Calculated properties

amorphous Ga-Zn oxide (Ga:Zn = 1:2), Zn atom (bonded to 4 O; 3.14 Å from the defect) at interstitial H (charge -1; as a hydroxyl; nearest metals Zn at 2.4 Å, Zn at 2.6 Å, Zn at 2.6 Å, Zn at 2.6 Å and Zn at 2.7 Å) | DFT-r2SCAN (remark: not checked against measurements; a learned potential made the glass; metals trap two of the electrons, and in HSE06 such forms are almost never as stable as charge +1; includes a lasting rearrangement of the glass; without the cell's charged background, about 0.2 eV higher per unit of positive charge; with the core hole its sign may differ) | Zn 1s binding energy shift in the initial-state approximation, relative to the Zn mean in the pristine film 0.02 eV | Zn 1s binding energy shift in the initial-state approximation, relative to the same atom without the defect -0.02 eV
amorphous In-Zn-O with In:Zn = 1:5, Zn atom (bonded to 5 O; 2.79 Å from the defect) at interstitial H (charge +1; as a hydroxyl; nearest metals Zn at 2.3 Å, Zn at 2.4 Å, Zn at 2.6 Å, Zn at 2.7 Å and Zn at 2.8 Å) | DFT-r2SCAN (remark: not checked against measurements; a learned potential made the glass; includes a lasting rearrangement of the glass; without the cell's charged background, about 0.2 eV higher per unit of positive charge; with the core hole its sign may differ) | Zn 1s binding energy shift in the initial-state approximation, relative to the Zn mean in the pristine film -0.25 eV | Zn 1s binding energy shift in the initial-state approximation, relative to the same atom without the defect 0.01 eV